Computed values

Formula  System  Functional  Remark  Segregation energy at the preferred site with respect to the substitutional position in bulk Mo (negative = exothermic) [eV]
Mo (bcc) sigma-5 (310)[001] symmetric tilt boundary containing Ga  solute concentration at the boundary of 1 atom/0.78 nm²  DFT (PBEsol)  the same calculation in r2SCAN missed its lab check  -0.32